Computed values

crystal	symmetry	system	functional	remark	result
amorphous-phase Si4O5N2	-	one Xe atom, deepest energy well in a single cell, centered 3.16 Å from the closest atom of the undisturbed matrix, with a closest contact of 3.22 Å between Xe and O	PBE0-D3(BJ) on r2SCAN+rVV10 geometries	not checked against measurements; a learned potential made the glass	E_sol (vs. free gas, < 0 if bound) -0.24 eV
amorphous SiO2 with 4.1 × 10¹⁴ F atoms/cm²	-	etch step (*O)2SiF2 + CF3(g) → (*O)SiF2(CF3) + *O• (CF3• breaking the Si-O back bond, from the Si side), site starting with two Si–F bonds (1.56, 1.58 Å) and two Si–O bonds (1.60, 1.61 Å) on one Si, rupture of the 1.61 Å bond, 1.45 nm² per cell	transition-state theory on RPBE//r2SCAN+rVV10	r2SCAN+rVV10 missed its lab check on barriers; a lower path may exist; one patch of a glass that a learned potential made; one site of one small amorphous model; semilocal DFT tends to lower or remove radicals' barriers; the surface is metastable, as it has a lower form	log₁₀[r(1 Torr, 25 °C)/s⁻¹] for reaction from the gas phase (r per free site) -47.2; log₁₀[r(1 Torr, 250 °C)/s⁻¹] for reaction from the gas phase (r per free site) -26.2; log₁₀[r(1 Torr, 600 °C)/s⁻¹] for reaction from the gas phase (r per free site) -14.9
pseudomorphic Zn on Cu(100)	-	2 monolayers	r2SCAN+rVV10	-	workfunction 4.52 eV; d_min(first layer–Cu_sub) 2.58 angstrom; first-layer Bader charge per atom 0.06 e; absolute value of the Hirshfeld-projected spin moment per atom, top layer 0.00 μB
amorphous Al2O3 film surface with an areal OH density of 7.2/nm²	-	benzaldehyde adsorbed, surface cell area 1.11 nm²	r2SCAN+rVV10	one patch of a glass that a learned potential made; the slab has a lower form	closest O···Al contact, O of the molecule to Al of the surface 2.00 angstrom; sum of the Bader net atomic charges over the adsorbed molecule 0.00 e
4H-carborundum	No. 186	C_i, 4H polytype, charge 0, spin 1, about Cs symmetry, nucleus: Si with 4 C at 1.85 to 1.89 Å, 5.33 Å from the atom with the most spin, mean of 4 alike	DD-PBE0 on HSE06 geometries	-	site spin magnetisation (Voronoi-cell integration) 0.015 electrons
gaseous tris(acetylacetonato)cobalt (Co(acac)3)	-	C atom (bonded to H and 2 C; one of 3 alike), isolated molecule	r2SCAN ΔSCF on r2SCAN+rVV10 geometries	-	E_B(C 1s) (E_vac = 0, calibrated to one experimental line) 289.17 eV; C 1s chemical shift referenced to the carbon atom bonded to 4 H in the free CH4 molecule -1.67 eV; initial-state C 1s chemical shift referenced to C bonded to 4 H atoms in the free CH4 molecule 0.00 eV; screening term in ΔE_B(C 1s) relative to C bound to 4 H in CH4(g) -1.67 eV
thermal ALD of Mo3Si on Si-terminated Mo3Si(110) from MoBr4, then SiH4, then H2	-	doses: 10 Pa for 2 s then 100 Pa for 10 s then 100 Pa for 10 s, with 5 s purges	a mean-field microkinetic model on r2SCAN+rVV10//rev-vdW-DF2 (worse than guessing on published processes)	this model missed its lab check; growth from the precursor alone may be false; some by-products' volatility is assumed; self-limited growth, off the film's composition; the amount may depend on the film's assumed reach; the outcome rests on a by-product's vapour pressure, which is very unsure	net Mo loading per cycle at T = 400 °C 27 atoms/nm²; net Si loading per cycle at T = 400 °C 54 atoms/nm²
interstitial hydrogen close to the interface of SiO2 with the (001) face of silicon (model 3)	-	d = 0.5 Å from interface 1 into a-SiO2, bonding: 1 Si (q = +1), 1 Si (q = -1)	r²SCAN	one site in one model; shallow levels aren't counted	equilibrium charge state for any Fermi level position in the Si gap 1 e
Rh(211) with an adlayer of F atoms	-	supercell area of 1.07 nm²	rev-vdW-DF2	lies above a mixture of thinner and denser layers in rev-vdW-DF2	work function of the adsorbate-covered surface at 11.2 per nm² 7.24 eV; Δq_Bader per adsorbate (mean, negative for electron gain) at 11.2 nm⁻² -0.55 e
monoclinic hafnium(IV) oxide	-	Ba_Hf, spin-polarized, total moment 0 μB at charge state 0 and 1 μB at charge state -1	HISS + one-dimensional multiphonon theory with HSE06 coupling	a lower electronic state was found; one charge is never the lowest (negative U); the carrier changes its orbital on the way; the host also self-traps holes; other routes probably dominate; such values missed their lab check badly, and real capture can be far faster	hole-capture cross section of the -1 charge state at room temperature, direct multiphonon process 3.2e-15 cm²
amorphous InGaZnO4 (cooled at 3 K/ps)	-	O atom (neighbours Ga at 1.87 Å (which has 4 O), Ga at 1.95 Å (5 O), In at 2.14 Å (5 O); 2.82 Å from the defect) at an O vacancy (charge +1; the missing O was bonded to 2 In and 1 Zn; nearest metals In at 2.0 Å, In at 2.1 Å, Zn at 2.1 Å, Ga at 2.9 Å and Zn at 3.4 Å)	HSE06 on r2SCAN geometries	a learned potential made the glass; this form is never the stable one in HSE06	site-projected s spin magnetisation (PAW sphere) 0.010 electrons; p-orbital spin population in the atom's PAW sphere 0.071 electrons
gas-phase reaction MoF5 + SiH4 → MoHF4 + SiH3F	-	-	transition-state theory on ωB97M-V//PBE0-D3(BJ)	not checked against measurements	log10(k_obs/s⁻¹) under pseudo-first-order conditions, 100 Pa co-reactant, 200 °C -2.9; log10(k_obs/s⁻¹) under pseudo-first-order conditions, 100 Pa co-reactant, 300 °C -2.0; log10(k_obs/s⁻¹) under pseudo-first-order conditions, 100 Pa co-reactant, 400 °C -1.3
TlCu2Se2	No. 139	relaxed using the r2SCAN functional	r2SCAN + spin-orbit coupling	-	ρ₀λ product along a (constant mean free path approximation) 17.2 ×10⁻¹⁶ Ω m²; resistivity–mean free path product for transport along c, constant-λ approximation 61.4 ×10⁻¹⁶ Ω m²; product of bulk resistivity and electron mean free path ρ_0λ (constant λ, conductivity averaged over directions) 22.7 ×10⁻¹⁶ Ω m²
amorphous In-Ga-Zn oxide (In:Ga:Zn = 1:3:6)	-	Zn atom (bonded to 5 O at 1.97 to 2.47 Å), defect-free, quenched sample 1	r²SCAN	such values missed their lab check; a learned potential made the glass	⁶⁷Zn quadrupolar coupling constant C_Q -21.2 MHz; asymmetry parameter of the nuclear quadrupole interaction 0.30
amorphous In-Ga-Zn oxide (In:Ga:Zn = 1:2:1)	-	O atom (neighbours Ga at 1.81 Å (which has 4 O), In at 2.18 Å (5 O), In at 2.18 Å (6 O); 2.78 Å from the defect) at an O vacancy (charge +1; the missing O was bonded to 1 In, 1 Ga and 1 Zn; nearest metals In at 1.9 Å, Zn at 2.0 Å, Ga at 2.7 Å, Zn at 3.4 Å and Ga at 3.5 Å)	r²SCAN	a learned potential made the glass; it may ionize in a larger cell; this form is never the stable one in HSE06	site-projected s spin magnetisation (PAW sphere) 0.005 electrons; p-orbital spin population in the atom's PAW sphere 0.033 electrons
non-crystalline In–Ga–Zn oxide with [In]:[Ga]:[Zn] = 1:4:1	-	In atom (bonded to 6 O; 3.34 Å from the defect) at interstitial H (charge +1; as a hydroxyl; nearest metals In at 2.5 Å, In at 2.7 Å, Ga at 3.0 Å, In at 3.2 Å and In at 3.3 Å)	HSE06 on r2SCAN geometries	such values missed their lab check, which had only other elements; a learned potential made the glass; the sign means little, as η is near 1	C_Q(¹¹⁵In) -146 MHz
GaN (wurtzite, P6_3mc)	-	(0001) layer, +2% biaxial strain, lowest polarization-inversion path found with no constraint on the path, 48 formula units	HSE06 on r2SCAN+rVV10 geometries	-	computed band gap (at the transition state) 2.89 eV
bare CoSi2(111), ending in a Si-Co-Si trilayer	-	O atom (bonded to C and Si, and to Si of the surface) of intact adsorbed SiMe3(OMe), coverage 0.91 per nm²	PBEsol ΔSCF on r2SCAN+rVV10 geometries	not checked against measurements	core-level O 1s binding-energy shift (relative to O bonded to C and Si in gaseous SiMe3(OMe), after adding the adsorbate-free surface's work function) 0.71 eV
an interstitial O2 molecule in amorphous In-Zn oxide (In:Zn = 5:1)	-	at a site beside a void where it rests at charge 0 as a triplet O2 molecule, with O bonded to no metal, and O bonded to no metal, Fermi level at the conduction band minimum, against O2 gas	DD-PBE0	a learned potential made the glass; not checked against measurements, and a related check on crystals missed; without dispersion; one site in one model	energy of formation for charge state 0 0.66 eV; energy of formation for charge state -1 0.35 eV
interstitial H in amorphous Ga-Zn oxide (Ga:Zn = 1:1)	-	mean over samples	HSE06 (relaxed in HSE06) + transition-state theory with r2SCAN prefactors	a learned potential made the glass; the activation energy is too high, to judge by measurements	log10 of the defect diffusivity in cm²/s, charge +1, 100 °C -17.3; log10 of the defect diffusivity in cm²/s, charge +1, 200 °C -14.0; log10 of the defect diffusivity in cm²/s, charge +1, 300 °C -11.7; log10 of the defect diffusivity in cm²/s, charge +1, 400 °C -10.2
gas-phase reaction GeCpCl3 → GeCpCl2 + Cl	-	-	ωB97M-V//PBE0-D3(BJ)	-	bond dissociation enthalpy at 298 K 384.0 kJ mol⁻¹; Gibbs energy change on reaction at 298 K and 1 bar 340 kJ mol⁻¹; Gibbs energy change on reaction at 500 K and 1 bar 309 kJ mol⁻¹; Gibbs energy change on reaction at 700 K and 1 bar 278 kJ mol⁻¹
gaseous RhF	-	name: rhodium monofluoride	ωB97M-V without VV10//ωB97X-D3(BJ)	-	dipole moment 5.05 D
the aqueous conversion of [MgCl(H2O)5]⁺ (octahedral, singlet) to [MgCl(H2O)4]⁺ (trigonal bipyramidal, singlet)	-	balanced by liquid water	ωB97M-V/SMD//B3LYP-D4 with no outer waters	not checked against measurements	ΔG° at 25 °C 13.9 kJ mol⁻¹
the gas-phase dissociative ionization e⁻ + Ni(NMe2) → Ni⁺ + NMe2 + 2 e⁻	-	-	ωB97M-V//ωB97X-D3(BJ)	not checked against measurements; the double hybrid and the other functionals disagree	thermochemical threshold E_th(0 K) 9.75 eV